First-principles data

the gas-phase dissociative electron attachment e⁻ + SbH2(NiPr2) → SbH2 + NiPr2⁻ was studied in B2GP-PLYP-D3(BJ)//ωB97X-D3(BJ) (remark: not checked against measurements), where its reaction threshold energy from thermochemistry at 0 K equals 1.27 eV.

the gas-phase dissociative ionization e⁻ + Se(NH2)(NEt2) → Se(NH2)⁺ + NEt2 + 2 e⁻ was studied in ωB97M-V//ωB97X-D3(BJ) (remark: not checked against measurements; spin-contaminated), where its reaction threshold energy from thermochemistry at 0 K equals 10.42 eV.

Within ωB97M-V//ωB97X-D3(BJ), the gas-phase dissociative ionization e⁻ + W(vtms)(CO)4 → W(CO)4 + SiMe3(vinyl)⁺ + 2 e⁻ (vtms: vinyltrimethylsilane) (remark: not checked against measurements) is found to have a reaction threshold energy from thermochemistry at 0 K of 11.20 eV.

Within PBE0-D3(BJ)//ωB97X-D3(BJ), the gas-phase dissociative electron attachment e⁻ + LaCl3(PMe3) → LaCl2(PMe3)⁻ + Cl (remark: not checked against measurements; a ground state's spin is unsure) is found to have a reaction threshold energy from thermochemistry at 0 K of 4.84 eV.

Within CCSD(T)//ωB97X-D3(BJ), the gas-phase dissociative ionization e⁻ + InMe(NEt2) → InMe⁺ + NEt2 + 2 e⁻ (remark: not checked against measurements) is found to have a reaction threshold energy from thermochemistry at 0 K of 8.51 eV.

Within r²SCAN-D4//ωB97X-D3(BJ), the gas-phase dissociative ionization e⁻ + MgCp2(NH3) → MgCp2⁺ + NH3 + 2 e⁻ (remark: not checked against measurements) is found to have a reaction threshold energy from thermochemistry at 0 K of 8.03 eV.

Within r²SCAN-D4//ωB97X-D3(BJ), the gas-phase dissociative ionization e⁻ + MgCp(vinyl) → MgCp⁺ + C2H3 + 2 e⁻ (remark: not checked against measurements) is found to have a reaction threshold energy from thermochemistry at 0 K of 9.42 eV.

the gas-phase ion-pair formation e⁻ + AsCl2(OiPr) → AsCl2⁻ + OiPr⁺ (rearranged) + e⁻ was studied in ωB97M-V//ωB97X-D3(BJ) (remark: not checked against measurements; a ground state's spin is unsure), where its reaction threshold energy from thermochemistry at 0 K equals 7.04 eV.

Within PBE0-D3(BJ)//ωB97X-D3(BJ), the gas-phase dissociative ionization e⁻ + ScCp2Br → ScCpBr⁺ + Cp + 2 e⁻ (remark: not checked against measurements) is found to have a reaction threshold energy from thermochemistry at 0 K of 10.14 eV.

the gas-phase DI process e⁻ + Co(CF3)(CO)3 → 2e⁻ + Co(CO)3⁺ + CF3 was studied in r²SCAN-D4//ωB97X-D3(BJ) (remark: not checked against measurements; a ground state's spin is unsure), where its reaction threshold energy from thermochemistry at 0 K equals 9.80 eV.

the gas-phase dissociative ionization e⁻ + Pt(CO)3(CNMe) → Pt(CO)3 + CNMe⁺ + 2 e⁻ (CNMe: methyl isocyanide) was studied in r²SCAN-D4//ωB97X-D3(BJ) (remark: not checked against measurements), where its reaction threshold energy from thermochemistry at 0 K equals 12.07 eV.

the gas-phase dissociative ionization e⁻ + Mn(OH)(acac) → Mn(OH) + acac⁺ (rearranged) + 2 e⁻ (acac: acetylacetonato) was studied in PBE0-D3(BJ)//ωB97X-D3(BJ) (remark: not checked against measurements), where its reaction threshold energy from thermochemistry at 0 K equals 12.71 eV.

Within B2GP-PLYP-D3(BJ)//ωB97X-D3(BJ), the gas-phase dissociative ionization e⁻ + NbCl4(OSiMe3) → NbCl4 + OSiMe3⁺ (rearranged) + 2 e⁻ (remark: not checked against measurements) is found to have a reaction threshold energy from thermochemistry at 0 K of 10.23 eV.

the gas-phase dissociative ionization e⁻ + MoEtCl4 → MoCl4⁺ + C2H5 + 2 e⁻ was studied in CCSD(T)//ωB97X-D3(BJ) (remark: not checked against measurements; some of this molecule's thresholds have a large triples correction), where its reaction threshold energy from thermochemistry at 0 K equals 9.87 eV.

the gas-phase dissociative electron attachment e⁻ + Si(OMe)3(acac) → Si(OMe)3⁻ + acac (acac: acetylacetonato) was studied in PBE0-D3(BJ)//ωB97X-D3(BJ) (remark: not checked against measurements), where its reaction threshold energy from thermochemistry at 0 K equals 2.91 eV.

the gas-phase dissociative ionization e⁻ + TiH(vinyl)3 → TiH(vinyl)2 + C2H3⁺ + 2 e⁻ was studied in ωB97M-V//ωB97X-D3(BJ) (remark: not checked against measurements; unsure, as CCSD(T) disagrees), where its reaction threshold energy from thermochemistry at 0 K equals 11.08 eV.

the gas-phase dissociative ionization e⁻ + La(NMe2)2(OH) → La(NMe2)(OH)⁺ + NMe2 + 2 e⁻ was studied in CCSD(T)//ωB97X-D3(BJ) (remark: not checked against measurements), where its reaction threshold energy from thermochemistry at 0 K equals 8.10 eV.

the gas-phase DI process e⁻ + Fe(C4H6)(CO) → 2e⁻ + Fe(C4H6)⁺ + CO (ligand: butadiene) was studied in CCSD(T)//ωB97X-D3(BJ) (remark: not checked against measurements; some of this molecule's thresholds have a large triples correction), where its reaction threshold energy from thermochemistry at 0 K equals 8.34 eV.

Within PBE0-D3(BJ)//ωB97X-D3(BJ), the gas-phase dissociative ionization e⁻ + MoO2H(iPr-amd) → MoO2(iPr-amd) + H⁺ + 2 e⁻ (iPr-amd: N,N'-diisopropylacetamidinato) (remark: not checked against measurements) is found to have a reaction threshold energy from thermochemistry at 0 K of 15.96 eV.

the gas-phase dissociative ionization e⁻ + BMe2(acac) → BMe(acac)⁺ + CH3 + 2 e⁻ (acac: acetylacetonato) was studied in CCSD(T)//ωB97X-D3(BJ) (remark: not checked against measurements), where its reaction threshold energy from thermochemistry at 0 K equals 8.15 eV.

the gas-phase dissociative ionization e⁻ + AsMe2(NEt2) → AsMe2⁺ + NEt2 + 2 e⁻ was studied in r²SCAN-D4//ωB97X-D3(BJ) (remark: not checked against measurements), where its reaction threshold energy from thermochemistry at 0 K equals 10.04 eV.

the gas-phase dissociative electron attachment e⁻ + GaCp3 → GaCp2⁻ (rearranged) + Cp was studied in PBE0-D3(BJ)//ωB97X-D3(BJ) (remark: not checked against measurements), where its reaction threshold energy from thermochemistry at 0 K equals -0.17 eV.

Within CCSD(T)//ωB97X-D3(BJ), the gas-phase ion-pair formation e⁻ + AlMe(NMe2)2 → AlMe(NMe2)⁻ + NMe2⁺ (rearranged) + e⁻ (remark: not checked against measurements) is found to have a reaction threshold energy from thermochemistry at 0 K of 8.65 eV.

Within CCSD(T)//ωB97X-D3(BJ), the gas-phase dissociative ionization e⁻ + GeMe3(O2CH) → GeMe3⁺ + O2CH + 2 e⁻ (remark: not checked against measurements) is found to have a reaction threshold energy from thermochemistry at 0 K of 11.08 eV.